First-principles data

DFT (r2SCAN) run on Ag4Au4Al (I4/mmm) finished: average volume per atom = 17.1 Å^3/atom
r2SCAN+rVV10 run on K3PmSb2Te6 (C2/m) finished: average volume per atom = 35.6 Å^3/atom
DFT (r2SCAN) run on Ba3AlSn2O9 (P-3m1, #164) finished: average volume per atom = 13.4 Å^3/atom
r2SCAN+rVV10 run on LiPdPaTe3 (P21/m) finished: average volume per atom = 25.7 Å^3/atom
DFT (r2SCAN) run on Ti2FeNiPt2Al2 (P-4m2, #115) finished: average volume per atom = 13.9 Å^3/atom
DFT (r2SCAN) run on MnCoRh4Ga2 (P4/mmm) finished: average volume per atom = 13.4 Å^3/atom
r2SCAN+rVV10 run on Rb3K3SnI8 (R-3m, #166) finished: average volume per atom = 47.7 Å^3/atom
DFT (r2SCAN) run on MnPd2Au2 (C2/m, #12) finished: average volume per atom = 15.9 Å^3/atom
DFT (r2SCAN) run on BaMn2PN (Cmcm, #63) finished: average volume per atom = 18.7 Å^3/atom
DFT (r2SCAN) run on PdAgAuAl (P4mm, #99) finished: average volume per atom = 15.9 Å^3/atom
r2SCAN+rVV10 run on Na2MnThSe4 (P2/m, #10) finished: average volume per atom = 24.9 Å^3/atom
DFT (r2SCAN) run on Fe3Rh4Ir (Pmma) finished: average volume per atom = 13.4 Å^3/atom